DFT results

crystal  symmetry  method  bulk modulus [GPa]
TaTi2Si3C6  P3m1, trigonal  PET-MAD-S 1.6 (machine-learned potential)  190
V2Nb2MoWP6  R3, rhombohedral  MACE-MPA-0 (machine-learned potential)  225
YSc3InN5  Imm2  DFT-PBEsol  194
W2SiGe  P2/m, monoclinic  DFT-PBEsol  216